Computed values

[ωB97M-V//ωB97X-D3(BJ)] gaseous W(C2H4)(CO)4⁻, anion of: tetracarbonyl(ethylene)tungsten: spin degeneracy of the electronic ground state = 2